Calculated properties

DFT (PBEsol) gives WN2 in P63/mmc a static dielectric constant κ of 13.9.
DFT (PBE) predicts that LaLuS3 in P3m1 (remark: doubtful) has a static dielectric constant κ of 21.6.
DFT (PBE) gives cubic KBH4 in F-43m (+2% [110] uniaxial strain) a static dielectric constant κ of 5.4.
DFT (PBEsol) predicts that CaBrCl in P2/m (+2.4% biaxial strain in the (001) plane, other dimensions held) has a static dielectric constant κ of 7.6.
PBE+D3(BJ) gives HfSnS4 in P-3m1 (-1.2% biaxial strain parallel to (0001)) a static dielectric constant κ of 22.1.
DFT (LDA) gives MgBe2As2 in P-3m1 a static dielectric constant κ of 18.1.
DFT (PBEsol) gives TaNbN2 in Imm2 (remark: doubtful) a static dielectric constant κ of 25.2.
DFT (PBE) predicts that BeCdSi2P4 in I-4 has a static dielectric constant κ of 12.3.
DFT (PBE) gives zinc-blende GaN in F-43m (+2.25% [111] uniaxial strain) a static dielectric constant κ of 11.4. Experimentally, unstrained GaN (zincblende, F-43m) has a static permittivity of 9.3.
DFT (PBEsol) predicts that GeSiO4 in Cmmm (on the lattice of SnSiO4) (remark: doubtful) has a static dielectric constant κ of 25.1.
DFT (PBEsol) predicts that zinc-blende CdS (remark: doubtful) has a static dielectric constant κ of 9.9. In experiments on CdS (P63mc), the static permittivity is 9.1.
DFT (LDA) predicts that BaAgTeF in P4/nmm has a static dielectric constant κ of 13.5.